DFT results

lithium aluminum hydride Li4Al3H13 [#217]
functional: DFT-r2SCAN
net magnetic moment μ: 0.00 μB/atom

Fe2OCl4 [#2]
functional: r2SCAN+U+rVV10
cell volume per atom: 24.6 A^3/atom

CrSBr [#59]
functional: r2SCAN+rVV10
D_calc: 4.09 g/cm³
E_hull (compound itself excluded from the hull): -3 meV per atom
cohesive energy: 3.84 eV per atom
measured: density 4.148 g/cm³ (single crystal, 100 K, X-ray density, single-crystal X-ray diffraction)

potassium zinc antimonide KZnSb [#129]
functional: DFT-PBE
D_calc: 4.21 g/cm³
E_hull (compound itself excluded from the hull): 43 meV per atom
cohesive energy: 1.92 eV per atom
Fermi-level density of states: 0.18 per eV per atom

Na3Co2O5 [P21/m]
functional: r2SCAN+U
D_calc: 4.53 g/cm³

Li-Tc compound LiTc [#187], spin-unpolarized
functional: DFT-r2SCAN
calculated bandgap: 0.00 eV

Cu2ThSe3 [Cmc21]
functional: r2SCAN+rVV10
D_calc: 7.98 g/cm³
E_hull (compound itself excluded from the hull): 48 meV per atom
cohesive energy: 4.85 eV per atom

scandium iron carbide ScFeC [#131]
functional: DFT-r2SCAN
spin polarisation of the current along its most favourable direction: 0.0 %
maximum altermagnetic splitting ΔE_max: 0.00 eV
average altermagnetic spin splitting: 0.000 eV
E(lowest non-altermagnetic order) − E(lowest altermagnetic order): -96.2 meV per magnetic atom

sodium manganese chloride Na2Mn3Cl8 [#166]
functional: r2SCAN+U
calculated minimum vertical gap between the valence and conduction bands: 4.19 eV

niobium rhodium silicide Nb4RhSi [#124], spin-unpolarized
functional: DFT-r2SCAN
enthalpy of formation: -0.41 eV per atom

molybdenum nickel arsenide MoNiAs [#62]
functional: DFT-PBE
net magnetic moment μ: 0.00 μB/atom

NiO2H2 [#31]
functional: r2SCAN+U+rVV10
enthalpy of formation: -1.12 eV per atom
measured: NiO2H2 (α): formation enthalpy -529.7 kJ/mol, or -1.098 eV/atom (298 K)